SnGeBi₂Sb₂Te₈, two-dimensional (2D) nanosheet; PET-MAD-S 1.6 (machine-learned potential); mixing energy relative to isostructural GeBiSbTe₄ and SnBiSbTe₄ sheets: -0.300 meV per atom